{"formula": "Ta(NH₃)Br₂ adsorbed on the N termination of epsilon-TaN(10-11)", "xc": "r²SCAN+rVV10//rev-vdW-DF2", "remark": "the same calculation in rev-vdW-DF2 missed its lab check; some starts fell apart, so it may be short-lived", "formation energy relative to Ta(s), HBr(g), NH₃(g) and H₂(g) [eV]": -5.38}
{"formula": "wurtzite AlN", "sg": "P63mc", "case": "H on N's site, charge +2", "xc": "HSE06", "H self-force constant along the softest principal axis [eV/Å²]": 2.7, "middle eigenvalue of the on-site force-constant matrix of H [eV/Å²]": 3.1, "largest eigenvalue of the on-site force-constant matrix of H [eV/Å²]": 3.1}
{"formula": "gas-phase reaction SnMe3(OSiH3) → SnMe2(OSiH3) + Me", "xc": "a collision-limit estimate on ωB97M(2)//PBE0-D3(BJ)", "remark": "not checked against measurements", "maximum possible log10 k∞ at 200 °C, k∞ in s⁻¹": -14.6, "maximum possible log10 k∞ at 300 °C, k∞ in s⁻¹": -8.9, "maximum possible log10 k∞ at 400 °C, k∞ in s⁻¹": -4.9}
{"formula": "amorphous In-Zn-O with In:Zn = 2:1", "case": "In atom (bonded to 6 O; 3.16 Å from the defect) at interstitial H (charge -1; as H on metal; nearest metals Zn at 1.7 Å, In at 1.8 Å, Zn at 3.0 Å, In at 3.2 Å and In at 3.3 Å)", "xc": "r²SCAN", "remark": "such values missed their lab check, which had only other elements; a learned potential made the glass; usually not the lowest form at this charge; the sign means little, as η is near 1", "¹¹⁵In quadrupolar coupling constant C_Q [MHz]": 174, "η (EFG)": 0.90}
{"formula": "symmetric tilt grain boundary in hcp Ru with tilt axis [1-210] and grain boundary plane (40-43)", "xc": "r²SCAN", "remark": "this method missed its lab check", "GB energy [J m⁻²]": 1.778, "excess volume per unit area [Å]": 0.19}
{"formula": "reaction GeCl₂Br(g) + e⁻ → GeCl₂⁺(g) + Br⁻(g) + e⁻", "xc": "CCSD(T)//ωB97X-D3(BJ)", "remark": "not checked against measurements", "Eth (thermochemical, 0 K) [eV]": 8.22}
{"formula": "second transition state in the aqueous cleavage of the Si-O bond of Si(OH)2-O in the ring Si(OH)2O(SiH2O)4 (a cluster model of SiO2) by acid hydrolysis with H3O⁺", "case": "3 further explicit waters, etchant at 1 mol/L, associative path; at this point: H transfer", "xc": "ωB97M-V/SMD//B3LYP-D4", "WBI of the Si–O bond to the leaving group": 0.45, "IAO atomic charge at the Si centre [e]": 1.88, "q_IAO(leaving O) [e]": -0.89}
{"formula": "a-InGaZnO (In:Ga:Zn = 2:2:1)", "case": "O atom (neighbours Ga at 1.84 Å (which has 4 O), Zn at 1.88 Å (4 O), In at 2.13 Å (5 O); 3.94 Å from the defect) at interstitial H (charge -1; as H on metal; nearest metals Zn at 1.7 Å, Ga at 1.7 Å, Ga at 3.1 Å, Ga at 3.4 Å and Zn at 3.5 Å)", "xc": "r²SCAN", "remark": "not checked against measurements; a learned potential made the glass; usually not the lowest form at this charge; without the cell's charged background, about 0.2 eV higher per unit of positive charge; with the core hole its sign may differ", "initial-state O 1s core-level binding energy shift relative to the O average in the defect-free film [eV]": -0.21, "initial-state O 1s core-level binding energy shift relative to the same atom in the defect-free structure [eV]": 0.27}
{"formula": "amorphous In-Ga-O with In:Ga = 2:1", "case": "Ga atom (bonded to 6 O; 3.69 Å from the defect) at interstitial H (charge +1; as a hydroxyl; nearest metals Ga at 2.5 Å, Ga at 2.6 Å, Ga at 2.6 Å, In at 2.8 Å and In at 2.9 Å)", "xc": "r²SCAN", "remark": "such values missed their lab check; a learned potential made the glass", "nuclear quadrupole coupling constant C_Q of ⁷¹Ga [MHz]": 23.9, "η (EFG)": 0.54}
{"formula": "α-cristobalite SiO2(101) with 4.9 single silanols per nm²", "case": "surface O atom (bonded to Si, and to O of the adsorbate; 2.3 Å below the adsorbate-free surface's top heavy atom) beside adsorbed atomic O, coverage 0.61 per nm²", "xc": "r²SCAN on r²SCAN+rVV10 geometries", "remark": "at best metastable, as a reacted form is lower; a bond of the surface opens", "Q_Bader of O (ground state) [e]": -0.83}
{"formula": "NCO⁻ formation from SiCl₃(NCO) by gas-phase DEA with loss of neutral SiCl₃", "xc": "r²SCAN-D4//ωB97X-D3(BJ)", "remark": "not checked against measurements", "Eth (thermochemical, 0 K) [eV]": 1.48}
{"formula": "a-InGaZnO (In:Ga:Zn = 1:3:6)", "case": "In atom (bonded to 6 O; 2.63 Å from the defect) at interstitial H (charge +1; as a hydroxyl; nearest metals Zn at 2.5 Å, Zn at 2.5 Å, Zn at 2.5 Å, In at 2.6 Å and Zn at 3.1 Å)", "xc": "r²SCAN", "remark": "such values missed their lab check, which had only other elements; a learned potential made the glass", "¹¹⁵In quadrupolar coupling constant C_Q [MHz]": -184, "η (EFG)": 0.64}